formula; symmetry; method; result
La4Mo2O11; P42/n; r²SCAN+U; ΔEf -3.17 eV atom⁻¹
ScVCo2Sb2; Pmn21; r²SCAN; "C44 72.5 GPa; C55 67.3 GPa; C66 89.2 GPa"
Cs3SrCa2F9; P-3m1; r²SCAN; "E_above_hull 7 meV per atom; cohesive energy of the solid 4.78 eV atom⁻¹; mass per unit volume 4.21 g/cc"
CsTlGeTe5; I4/mcm; r²SCAN+rVV10; "barycentre of the filled part of the Ge 4s band referenced to the valence band edge Ev -9.48 eV; per-atom electron population of the occupied Ge(4p) states 2.4; per-atom electron population of the occupied Te(5s) states 1.8; barycentre of the filled part of the Te 5s band referenced to the valence band edge Ev -10.95 eV; per-atom electron population of the occupied Te(5p) states 4.2; barycentre of the filled part of the Te 5p band referenced to the valence band edge Ev -2.46 eV"
Mg2FeIrP2; Ibam; r²SCAN; "Fermi-level DOS including spin-orbit effects 0.35 per eV per atom; cohesion energy calculated with SO coupling 4.03 eV atom⁻¹"
SrGa; Pnma; r²SCAN; "unsigned quadrupole coupling constant (QCC) of Ga 14.1 MHz; highest-frequency Ga NQR line 8.12 MHz"
Pd2IrTe4; C2/m; r²SCAN; Fermi-level DOS including spin-orbit effects 0.50 per eV per atom
Zr2Cr3Si; Cmcm; r²SCAN; "saturation magnetization 0.30 T; spin polarization P at the Fermi energy -17 %"
TaW4Mo; P21/m; r²SCAN; "imaginary part of the interband dielectric function at 0.5 eV 43; imaginary part of the interband dielectric function at 0.75 eV 22; imaginary part of the interband dielectric function at 1 eV 33; imaginary part of the interband dielectric function at 1.25 eV 33; imaginary part of the interband dielectric function at 1.5 eV 31; imaginary part of the interband dielectric function at 2 eV 22"
BaYAlSe4; P21/m; r²SCAN+rVV10; "electric field gradient Vzz at Ba -6.68 ×10²¹ V/m²; ηQ(Ba) 0.11; unsigned quadrupole coupling constant (QCC) of Ba 38.1 MHz; highest-frequency Ba NQR line 19.1 MHz; electric field gradient Vzz at Y 6.45 ×10²¹ V/m²; ηQ(Y) 0.92"
Cu2MnSiSe4; I-42m; r²SCAN; "hole effective mass in the ab plane 1.4 m₀; hole eff. mass (c direction) 1.5 m₀"
La2CuN2; I4/mmm; r²SCAN; "C11 185 GPa; C12 79.6 GPa; C13 58.0 GPa; C33 239 GPa; C44 48.4 GPa; C66 75.0 GPa"
NaInP2O7; P21/c; r²SCAN+SOC; "valence-band spin splitting 0.00 meV; k-linear spin-splitting coefficient of the valence band 0.00 eV Å; magnitude of the conduction-band spin splitting 0.00 meV; conduction-band spin-splitting coefficient α 0.00 eV Å"
C4H8ClN; P21/c; r²SCAN+rVV10; "E_above_hull 250 meV per atom; cohesive energy of the solid 4.12 eV atom⁻¹; mass per unit volume 1.23 g/cc"
YNiP2; P4/nmm; r²SCAN; "abs. cross section per particle volume (small sphere in water, 400–700 nm) 19 μm²/μm³; abs. cross section per particle volume (small sphere in water, 700–1350 nm) 5.6 μm²/μm³"
Gd4N2Se3; C2/m; r²SCAN; "electron DOS effective mass 2.0 m₀; effective conduction band density of states (300 K) 7e+19 cm⁻³; energy offset of the next same-spin conduction band 0.91 eV; effective mass (holes) 0.94 m₀; DOS effective mass m*_DOS (holes) 1.3 m₀; effective DOS Nv (T = 300 K) 3.5e+19 cm⁻³"